formula  symmetry  system  observed  method  remark  result
silver copper indium selenide AgCuIn₂Se₄  I4̄  applied [001]–[100] shear of +3%  -  PBEsol  -  lowest optical phonon at the zone centre (negative if imaginary) 39.44 cm⁻¹
indium vanadate-V  -  -  -  optB86b-vdW  -  calculated smallest direct gap 1.621 eV
MgLaYAl  F-43m  -  -  HSE06  -  density of states within about 0.2 eV of the Fermi level 0.464 states/eV per atom; mean Fermi velocity 4.038 10⁵ m/s; shear modulus (Hill average) 36.16 GPa; Young's modulus (Hill average) 87.51 GPa; elastic constant C11 75.45 GPa; elastic constant C12 37.73 GPa
Nb₃Se₂Te₄  P3m1  -  -  HISS  -  calculated band gap 0.0 eV
HfTiSi  I4/mmm  -  -  GAM  -  volume 16 Å³ per atom
InGa3Te3S  P3m1  -  -  r²SCAN+D3(BJ)  -  lattice constant a 4.027 Å; lattice constant c 16.78 Å; density 5.205 g/cm³; mean distance to the nearest neighbour 2.567 Å; shortest distance from S to its first shell of neighbours 2.560 Å; longest distance from S to its first shell of neighbours 2.560 Å
Ba₄Mg₂AgAuSn₄  Imm2  -  -  PBEsol  doubtful: it relaxed to a cell whose proportions differ from the given one's by over 8%  bulk modulus 34 GPa
LuAsTe  P4/nmm  -  -  AM05  -  formation energy -1.1 eV per atom
HfMnCoRh intermetallic  F4̄3m  -  -  PET-OMat-S (machine-learned potential)  -  lowest optical phonon at the zone centre (negative if imaginary) 164.4 cm⁻¹
GeC₃  Imm2  -  -  r2SCAN  -  bulk modulus 262 GPa
ordered KNa₀.₅Rb₀.₅AgBi  Pm  -  -  r2SCAN  -  density 4.891 g/cm³; mean distance to the nearest neighbour 3.182 Å; lattice constant a 6.429 Å; lattice constant b 6.174 Å; lattice constant c 7.194 Å; β of the conventional cell 102.8 °
ordered In₀.₂₅Al₀.₇₅P₀.₅Sb₀.₅  C2  lattice parameters set to InGa₃P₂Sb₂ values  -  r2SCAN  without LO-TO splitting  highest zone-center phonon frequency 428 cm⁻¹
HfZrMoCu intermetallic  F4̄3m  -  -  r2SCAN  -  lowest optical phonon at the zone centre (negative if imaginary) 150.0 cm⁻¹; electron-phonon coupling constant λ 0.365; electrons' mean free path at 300 K 5.913 nm
ordered Ge₀.₂₅Si₀.₇₅O₂  C2/m  -  -  PBEsol  without LO-TO splitting  highest zone-center phonon frequency 898 cm⁻¹
ordered PtSe₀.₇₅S₀.₂₅  I4̄2m  -  -  PET-MAD-S 1.6 (machine-learned potential)  -  bulk modulus 112 GPa
ordered Ba₀.₇₅Ca₀.₂₅  Cmmm  -  -  r²SCAN+SOC  doubtful  mean Fermi velocity 2.429 10⁵ m/s
ordered In₀.₇₅Al₀.₂₅P₀.₇₅Sb₀.₂₅  R3m  -  -  HISS  -  hole mass (harmonic mean over directions) 0.228 m_e
ordered Cs₀.₅Na₀.₅MgBi  P4mm  -  -  SCAN  -  calculated band gap 0.3 eV
Ti₂C (dititanium carbide)  P4₂/mnm  -  -  r2SCAN  -  resistivity at 300 K 27 μΩ cm
Sc₂ZrIn intermetallic  P4/mmm  (001) plane strained biaxially by +2%, remaining dimensions unchanged  -  LDA  -  density of states within about 0.2 eV of the Fermi level 0.998 states/eV per atom; mean Fermi velocity 2.797 10⁵ m/s; energy relative to the unstrained cell 8.636 meV/atom; mean in-plane stress, positive in tension 3.210 GPa
Sn₆SiS₂O₆  R3m  -  -  r²SCAN+rVV10  doubtful: the cell and its end members may not have kept one structure  energy of mixing from Sn6SiO8 and Sn6SiS8 in the F-43m structure 13.97 meV/atom
potassium calcium indium iodide KCa₂InI₆  R3  -  -  HSE06  -  calculated smallest direct gap 3.953 eV
AgCu₅ intermetallic  P4/mmm  uniaxially strained by +1.5% along [110]  -  HSE06  -  volume 13 Å³ per atom
CaLaCdCu intermetallic  F4̄3m  -  -  r2SCAN  -  elastic constant C44 22.63 GPa; Poisson's ratio (Hill average) 0.308; longitudinal speed of sound in a polycrystal 3.620 km/s; transverse speed of sound in a polycrystal 1.905 km/s; elastic Debye temperature 213.3 K
Ba₄P₂O  Cmce  (001) in-plane biaxial strain of +0.5%  -  HSE06  -  calculated smallest direct gap 1.606 eV; energy relative to the unstrained cell 0.306 meV/atom; mean in-plane stress, positive in tension 0.305 GPa
GeS2  P63mc  on the lattice of TiS2  unstrained GeS2 (phase not stated): band gap 3.4 eV  HSE06+D3(BJ)  -  calculated band gap 1.2 eV
strontium cadmium sulfide Sr₂CdS₃  Immm  -  -  r2SCAN  -  volume 25 Å³ per atom
NbRhSn intermetallic  F4̄3m  uniaxially strained by +1.5% along [111]  -  r²SCANh  -  calculated band gap 1.3 eV
Ni₂AuCd intermetallic  P4/mmm  uniaxially strained by +1% along [100]  -  BEEF-vdW  -  volume 15 Å³ per atom
Ca₃ZnAl₃In₂ intermetallic  P6̄2m  -  -  r²SCAN+D3(BJ)  -  calculated band gap 0.0 eV
SnGeSi₄  Imm2  -  -  PET-OMAD-S (machine-learned potential)  -  bulk modulus 73 GPa
Li3Lu2ScSe6  P-31m  -  -  mBJ  -  mean electron effective mass 0.75 electron masses